r2SCAN+rVV10 with HSE06 band edges predicts that Pb(111)/Sn-terminated SrSnO₃(010) has a barrier height ΦBn of 0.86 eV.
r2SCAN+rVV10 gives hexagonal SrAg₅(0001) on a tetragonal Ba₂TiSi₂O₈(100) substrate (remark: this method failed a lab check: work of separation) a work of separation of 0.78 J m⁻².